First-principles data

PET-OMat-S (machine-learned potential) predicts that GeSnPCl in R3m, #160 (remark: doubtful: it relaxed to a cell whose proportions differ from the given one's by over 8%) has a compression modulus of 19 GPa.
SevenNet-l3i5 (machine-learned potential) gives AlY4N5 in R-3m, #166 a compression modulus of 167 GPa.
MACE-MPA-0 (machine-learned potential) gives CdZn4S5 in I-4m2 a compression modulus of 66 GPa.
PET-OMat-S (machine-learned potential) gives full-Heusler Co2MnSi a compression modulus of 209 GPa.
DFT-r2SCAN predicts that rocksalt hafnium mononitride in Fm-3m, #225 has a compression modulus of 292 GPa. In experiments on HfN (Fm-3m), the bulk modulus is 306 GPa (rock salt, from single-crystal elastic constants).
MACE-MPA-0 (machine-learned potential) gives Ga2Al2Cu7 in P-6m2, #187 a compression modulus of 111 GPa.
DFT-PBEsol gives ordered ScIn0.5Ga0.5O3 in R3, #146 a compression modulus of 185 GPa.
DFT-PBE gives face-centered cubic copper a compression modulus of 141 GPa. Measurements on it find a bulk modulus of 140 GPa (293 K, soft).
DFT-PBEsol gives indium(III) nitride in F-43m, #216 a compression modulus of 136 GPa. Measurements on InN (wurtzite, P63mc) find a bulk modulus of 125.5 GPa (fitted with unusually high pressure derivative 12.7, angle-dispersive X-ray diffraction).
PET-OMat-S (machine-learned potential) gives Ni2Cu3Al3 in C2/m a compression modulus of 119 GPa.
Stillinger-Weber (force field) predicts that ordered Cd0.5Hg0.5S0.5Se0.5 in P3m1, #156 has a compression modulus of 59 GPa.
DFT-PBEsol predicts that ordered MgSn0.5Ge0.5O3 in R3, #146 has a compression modulus of 162 GPa.
PET-OMat-S (machine-learned potential) predicts that ZnMnW in Ama2, #40 has a compression modulus of 188 GPa.
DFT (LDA) predicts that rocksalt titanium mononitride has a compression modulus of 319 GPa. In experiments on it, the bulk modulus is 292 GPa.
bond-order (force field) predicts that hexagonal cadmium(II) telluride has a compression modulus of 37 GPa. Measurements on CdTe (4-coordinated) find a bulk modulus of 42 GPa.
DFT-PBE gives SnSiN2O in Cc, #9 a compression modulus of 74 GPa.
DFT-PBEsol gives LiBaTeF in P4/nmm, #129 a compression modulus of 39 GPa.
PET-MAD-S 1.6 (machine-learned potential) predicts that ordered AlAs0.5Sb0.5 in R3m, #160 has a compression modulus of 58 GPa.
GFN1-xTB (tight binding) predicts that tsumoite (bismuth monotelluride) has a compression modulus of 72 GPa.
PET-OMat-S (machine-learned potential) predicts that Al2MnReSi2 in P-4m2, #115 (remark: not the ground state) has a compression modulus of 141 GPa.
PET-MAD-S 1.6 (machine-learned potential) predicts that GaCuSTe in Aem2, #39 has a compression modulus of 61 GPa.
DFT-PBE gives TlMoCs2F6 in Fm-3m, #225 a compression modulus of 31 GPa.
PET-MAD-S 1.6+D3(BJ) (machine-learned potential) predicts that CaMgZn4As4 in P2/m has a compression modulus of 66 GPa.
PET-MAD-S 1.6 (machine-learned potential) predicts that Mo2WTaN4 in Pmm2, #25 has a compression modulus of 280 GPa.